Calculated properties

[DFT-HSE06] Si4O5N2 film on the Si(001) substrate, O atom (bonded to 2 Si at 1.59 to 1.76 Å with an angle of 162°; 2.2 Å from the defect's centre; 2.5 Å into the amorphous Si4O5N2 from the interface) at interstitial H (charge -1; 4.2 Å into the amorphous Si4O5N2 from the interface) in a stack (remark: one small model of the interface): IAO partial charge on O in the ground state = -0.92 e
[DFT-HSE06] orthorhombic HfO2(100) on amorphous SiO2, O atom (bonded to 1 Si at 1.62 Å and 1 Hf at 2.02 Å with an angle of 164°; at the interface) in a stack (remark: one small model of the interface): IAO partial charge on O in the ground state = -0.87 e
[DFT-HSE06] amorphous Al2O3 on amorphous SiO2, O atom (bonded to 3 Al at 1.78 to 1.89 Å; 5.5 Å into the amorphous Al2O3 from the interface) in a stack (remark: one small model of the interface): IAO partial charge on O in the ground state = -0.88 e
[DFT-HSE06] SiO2 on Si(110), O atom (bonded to 2 Si at 1.59 to 1.72 Å with an angle of 131°; 2.3 Å from the defect's centre; 1.2 Å into the amorphous SiO2 from the interface) at interstitial H (charge -1; 0.1 Å into the Si from the interface) in a stack (remark: one small model of the interface): IAO partial charge on O in the ground state = -0.94 e
[DFT-HSE06] film of SiO2 on (001) Si0.5Ge0.5 fully strained to Si, O atom (bonded to 1 H at 0.96 Å and 1 Si at 1.61 Å with an angle of 121°; 5.3 Å into the amorphous SiO2 from the interface) in a stack (remark: one small model of the interface; the alloy is an ordered stand-in): IAO partial charge on O in the ground state = -0.86 e
[DFT-HSE06] all-amorphous HfO2-on-InGaZnO4 stack, O atom (bonded to 1 H at 0.97 Å, 1 Ga at 2.04 Å and 1 Hf at 2.27 Å; bonded to the added H; 0.4 Å into the amorphous InGaZnO4 from the interface) at interstitial H (charge +1; 0.5 Å into the amorphous HfO2 from the interface) in a stack (remark: one small model of the interface): IAO partial charge on O in the ground state = -0.77 e
[DFT-HSE06] model 4 of the polar SiO2/4H-SiC interfaces, O atom (bonded to 1 C at 1.47 Å and 1 Si at 1.67 Å with an angle of 120°; 0.6 Å into the amorphous SiO2 from the interface at the C face (000-1) of 4H-SiC) in a stack (remark: one small model of the interface): IAO partial charge on O in the ground state = -0.66 e
[DFT-HSE06] amorphous Al2O3 on amorphous InGaZnO4, O atom (bonded to 1 Zn at 1.93 Å and 3 In at 2.15 to 2.21 Å; 2.5 Å from the defect's centre; 3.1 Å into the amorphous InGaZnO4 from the interface) at an O vacancy with added NH (charge 0; 1.2 Å into the amorphous InGaZnO4 from the interface) in a stack (remark: one small model of the interface): IAO partial charge on O in the ground state = -0.97 e